Calculations on a (100)-oriented surface of SrAu₅Zn [I4̄m2] (3.6 Å thin film) with r2SCAN meta-GGA yield a D(E) averaged from about 0.2 eV below to about 0.2 eV above EF of 0.332 states/eV per atom.

With DFT (PBEsol), we obtain for a (100)-oriented surface of BaAuGe₂ [Cmcm] (11.8 Å thin film) a D(E) averaged from about 0.2 eV below to about 0.2 eV above EF of 0.539 states/eV per atom.

With r2SCAN+D3(BJ)+SOC, we obtain for HfAuZn4 [P6/mmm] a D(E) averaged from about 0.2 eV below to about 0.2 eV above EF of 0.344 states/eV per atom.

Calculations on a (100)-oriented surface of MgLaRhSi₂ [I4̄m2] (4.1 Å thin film) with vdW-DF-cx yield a D(E) averaged from about 0.2 eV below to about 0.2 eV above EF of 0.673 states/eV per atom.